Calculated properties

HSE06-D3//r²SCAN+rVV10 run on HBr adsorbed on a bare GaN(101̄0) slab, 1.01 intact molecules per nm² (remark: not checked against measurements; at best metastable, as a reacted form is lower in r2SCAN+rVV10) finished: E_ads (negative for stable adsorption) = -0.68 eV
optB88-vdW//rev-vdW-DF2 run on Ru(dmpd)2 adsorbed on Ru(0001) precovered with 3.8 NH per nm², 1.59 nm² cell, dmpd: 2,4-dimethylpentadienyl (remark: the same calculation in rev-vdW-DF2 missed its lab check on clean surfaces) finished: adsorption energy (negative values indicate binding) = -0.45 eV, change in adsorption energy relative to the clean surface (positive = weaker binding) = 0.65 eV
r²SCAN+rVV10//rev-vdW-DF2 run on Mo((CH3)3CN)2(N(CH3)2)2 adsorbed on Mo(111) (remark: the same calculation in rev-vdW-DF2 missed its lab check; some starts fell apart, so it may be short-lived) finished: adsorption energy (negative values indicate binding) = -5.59 eV, formation energy referenced to solid Mo and gas-phase CH₄, NH₃ and H₂ = 6.41 eV
HSE06-D3//r²SCAN+rVV10 run on Ti(OiPr)4 adsorbed on amorphous HfO2 with 6.7 OH per nm², 0.42 intact molecules per nm² (remark: not checked against measurements; one small patch, and a learned potential made the glass) finished: E_ads (negative for stable adsorption) = -2.60 eV
rev-vdW-DF2 run on SiBr₄ on Si-terminated tetragonal MoSi₂(112) (remark: this method missed its lab check) finished: adsorption energy (negative values indicate binding) = -0.54 eV, reaction energy to form it from the gases HBr, SiH₄ and H₂ = -3.53 eV
RPBE//rev-vdW-DF2 run on CF₂CCHC(CF₂)OH on Al-terminated θ-CuAl₂(001) (remark: the same calculation in rev-vdW-DF2 missed its lab check; some starts fell apart, so it may be short-lived) finished: adsorption energy (negative values indicate binding) = -1.92 eV, E_f (vs. H₂O(g), CH₄(g), HF(g), H₂(g)) = 10.39 eV
RPBE-D3//r²SCAN+rVV10 run on MoF₆ on freestanding 1L-WSe₂, 0.66 intact molecules per nm² (remark: not checked against measurements; the gap nearly closes, so it's sensitive to the cell and method) finished: E_ads (negative for stable adsorption) = -0.51 eV
HSE06-D3//r²SCAN+rVV10 run on Si(OEt)4 adsorbed on Ge(100)-(2×1), with one H on each dimer atom, 0.78 intact molecules per nm² (remark: not checked against measurements) finished: E_ads (negative for stable adsorption) = -0.71 eV
r²SCAN+rVV10//rev-vdW-DF2 run on SiH₂Cl₂/C54-TiSi₂(111) (Si-terminated, Si precoverage 8.8 nm⁻²), 1.36 nm² surface supercell (remark: the same calculation in rev-vdW-DF2 missed its lab check on clean surfaces) finished: adsorption energy (negative values indicate binding) = -0.36 eV
r²SCAN+rVV10//rev-vdW-DF2 run on adsorbed Al(C₂H₅)₂Cl on Al/Ir-terminated IrAl(110) (remark: the same calculation in rev-vdW-DF2 missed its lab check) finished: adsorption energy (negative values indicate binding) = -2.41 eV, formation energy referenced to solid Al and gas-phase CH₄, HCl and H₂ = -0.40 eV
r²SCAN+rVV10 run on GaCl adsorbed on the hydroxylated (0001) surface of α-Al₂O₃, with 15.3 bridging OH groups per nm², 0.73 intact molecules per nm² (remark: not checked against measurements; partly dissociated, with a bond stretched by over 18%) finished: E_ads (negative for stable adsorption) = -1.16 eV
HSE06-D3//r²SCAN+rVV10 run on Cl* on hydroxylated m-ZrO₂(1̄11) at 4.5 bridging OH per nm², adsorbate surface density 0.75 × 10¹⁸ m⁻² (remark: not checked against measurements) finished: E_ads (negative for stable adsorption) = -1.51 eV, energy of adsorption from half an isolated Cl₂ molecule = -0.20 eV
vdW-DF2 run on Co(CO)3(NO) adsorbed on bare Rh(111), coverage 1.01 per nm², intact (remark: the same calculation in r2SCAN+rVV10 missed its lab check; at best metastable, as a reacted form is lower in r2SCAN+rVV10) finished: E_ads (negative for stable adsorption) = -1.90 eV
optB88-vdW//rev-vdW-DF2 run on SiH4 adsorbed on Ni/Si-terminated NiSi(111) precovered with 0.6 iPr-dad per nm², 1.54 nm² cell, iPr-dad: 1,4-diisopropyl-1,4-diazabutadiene (remark: the same calculation in rev-vdW-DF2 missed its lab check on clean surfaces) finished: adsorption energy (negative values indicate binding) = -0.34 eV
r²SCAN+rVV10 run on SiMeCl3 adsorbed on hydroxylated anatase TiO2(001), with 4.7 terminal OH per nm², 0.78 intact molecules per nm² (remark: not checked against measurements; the real surface's reconstruction is left out) finished: E_ads (negative for stable adsorption) = -0.82 eV
HSE06-D3//r²SCAN+rVV10 run on atomic Cl adsorbed on GaAs(100)-(2×2), ending in As-S pairs, adsorbate surface density 0.78 × 10¹⁸ m⁻² (remark: not checked against measurements) finished: E_ads (negative for stable adsorption) = -2.16 eV, energy of adsorption from half an isolated Cl₂ molecule = -0.85 eV
HSE06-D3//r²SCAN+rVV10 run on GaCl₃ on hydroxylated bixbyite In₂O₃(111) with 3.4 bridging OH per nm², 0.56 intact molecules per nm² (remark: not checked against measurements; counts from the monomer, though the vapour can be largely dimers) finished: E_ads (negative for stable adsorption) = -2.89 eV
optB88-vdW//rev-vdW-DF2 run on Sc(Me-amd)Cp2 adsorbed on Al/Sc-terminated Al3Sc(111), Me-amd: N,N'-dimethylacetamidinate (remark: the same calculation in rev-vdW-DF2 missed its lab check) finished: adsorption energy (negative values indicate binding) = -1.32 eV, formation energy referenced to solid Sc and gas-phase CH₄, NH₃ and H₂ = 10.84 eV
r²SCAN+rVV10 run on N₂ adsorbed on clean cubic TaN(100) (distorted), 0.65 intact molecules per nm² (remark: this method missed its lab check; the thin slab distorts; the surface is metastable, as it has a lower form) finished: E_ads (negative for stable adsorption) = -0.69 eV
rev-vdW-DF2 run on adsorbed H₂ on Al/Rh-terminated RhAl(110) (remark: this method missed its lab check) finished: adsorption energy (negative values indicate binding) = -0.52 eV
rev-vdW-DF2 run on Si(OEt)4 adsorbed on bare Co(0001), 0.68 intact molecules per nm² (remark: the same calculation in r2SCAN+rVV10 missed its lab check) finished: E_ads (negative for stable adsorption) = -1.25 eV
RPBE-D3//r²SCAN+rVV10 run on SiH4 adsorbed on bare NiO(100), coverage 0.73 per nm², intact (remark: not checked against measurements; no Hubbard U) finished: E_ads (negative for stable adsorption) = -0.66 eV
rev-vdW-DF2//r²SCAN+rVV10 run on acetylacetone (enol) adsorbed on bare α-quartz SiO2(0001), closed by siloxane bridges, 0.70 intact molecules per nm² (remark: not checked against measurements) finished: E_ads (negative for stable adsorption) = -0.44 eV
vdW-DF2 run on AlHMe2 adsorbed on bare CoSi2(111), ending in a Si-Co-Si trilayer, 0.91 intact molecules per nm² (remark: not checked against measurements; counts from the monomer, though the vapour can be largely dimers; at best metastable, as a reacted form is lower in r2SCAN+rVV10) finished: E_ads (negative for stable adsorption) = -0.44 eV
HSE06-D3//r²SCAN+rVV10 run on NiCp2 adsorbed on Si(100)-(2×1), with one Cl on each dimer atom, 0.85 intact molecules per nm² (remark: not checked against measurements; the gap nearly closes, so it's sensitive to the cell and method) finished: E_ads (negative for stable adsorption) = -0.49 eV
RPBE-D3//r²SCAN+rVV10 run on SiHCl₃/β-Si₃N₄(0001) adsorption system with site densities of 6.0 per nm² for OH and 6.0 per nm² for NH, 0.67 intact molecules per nm² (remark: not checked against measurements; the surface is metastable, as it has a lower form) finished: E_ads (negative for stable adsorption) = -0.42 eV
RPBE run on HBr/Cu(111), clean surface, 1.14 intact molecules per nm² (remark: the same calculation in r2SCAN+rVV10 missed its lab check; at best metastable, as a reacted form is lower in r2SCAN+rVV10) finished: E_ads (negative for stable adsorption) = -0.02 eV
RPA@PBEsol//r²SCAN+rVV10 run on HNMe2 adsorbed on Si0.5Ge0.5(100)-(2×1), with one H on each dimer atom, coverage 0.82 per nm², intact (remark: not checked against measurements; one random arrangement of the alloy) finished: E_ads (negative for stable adsorption) = -0.25 eV
RPBE run on NH₂ adsorbed on a bare RuAl(110) slab, 1.00 intact molecules per nm² (remark: the same calculation in r2SCAN+rVV10 missed its lab check) finished: E_ads (negative for stable adsorption) = -2.63 eV
optB88-vdW//rev-vdW-DF2 run on HiPr-amd adsorbed on Co/Si-terminated CoSi(100), HiPr-amd: N,N'-diisopropylacetamidine (remark: the same calculation in rev-vdW-DF2 missed its lab check) finished: adsorption energy (negative values indicate binding) = -1.99 eV, reaction energy to form it from the gases CH₄, NH₃ and H₂ = 4.64 eV
ωB97M-V//r²SCAN+rVV10 run on NH₂ on 4H-SiC(0001) terminated by one OH group per surface Si atom, 1.02 intact molecules per nm² (remark: not checked against measurements; an idealized termination) finished: E_ads (negative for stable adsorption) = -0.27 eV
vdW-DF2 run on Cr(CO)₆ adsorbed on TiN(111) terminated by a NH monolayer that continues the N sublattice, 1.08 intact molecules per nm² (remark: not checked against measurements; an idealized termination) finished: E_ads (negative for stable adsorption) = -0.39 eV